* a-InGaZnO<sub>4</sub> at a low density of 5.53 g/cm³, O atom (bonded to 2 In and 1 Ga; 2.85 Å from the defect) at interstitial H (charge -1; as H on metal; nearest metals Zn at 1.6 Å, Zn at 1.7 Å, In at 2.3 Å, Ga at 3.3 Å and Zn at 3.5 Å): DFT-r2SCAN (remark: such values missed their lab check; a learned potential made the glass; usually not the lowest form at this charge) oxygen-17 quadrupolar coupling C_Q 5.45 MHz, quadrupolar asymmetry 0.41
* densified vitreous SiO<sub>2</sub>, one He atom, static structure, most stable location in one simulation box, center-to-nearest-atom distance in undisturbed glass: 3.02 Å, shortest contact: He···O 3.03 Å: r2SCAN+rVV10 (remark: the glass is a bond-switching model) q<sub>Bader</sub>(He) -0.01 e, Δr<sub>max</sub> of the host atoms 0.01 angstrom, glass-network distortion energy ΔE<sub>dist</sub> 0.00 eV
* NHN* dissociation to N<sub>2</sub>* + H* at the (10-11) surface of ruthenium: r2SCAN+rVV10//rev-vdW-DF2 (remark: the same calculation in rev-vdW-DF2 missed its lab check) intrinsic activation energy of the surface step, from the adsorbed reactant 0.87 eV